First-principles data

gupeiite (triiron silicide) by DFT (LDA) -> N(E) within ~0.4 eV of EF 1.038 states/eV per atom, spin polarisation of the electronic states near the Fermi level 26.80 %, largest on-site spin moment 2.338 μB [measured: ordered moment 2.2 μB (DO3, for Fe, B site)]